Calculated properties

r2SCAN predicts that an added chlorine atom in amorphous Ru$_{37}$Ta$_{37}$N$_{26}$ (mean of the per-cell values) (remark: not checked against measurements; a most stable site has a host atom moved to another place, and a lower one may have been missed; an unconverged hop may be higher; a site's energy may be too low, if the glass itself settled; leaves out a cell with no converged saddle; a learned potential made the glass) has a quantum zero-point correction to the diffusion activation energy of 0.00 eV. r2SCAN gives an added fluorine atom in amorphous W$_{64}$B$_{20}$N$_{16}$ (mean of the per-cell values) (remark: not checked against measurements; a site's energy may be too low, if the glass itself settled; a most stable site has a host atom moved to another place, and a lower one may have been missed; one hop may have a higher saddle; a cell of the glass isn't fully settled; the settled glass's own saddles weren't calculated, which makes the barrier unsure; an unconverged hop may be higher; leaves out a cell with no converged saddle; a learned potential made the glass) a quantum zero-point correction to the diffusion activation energy of 0.01 eV.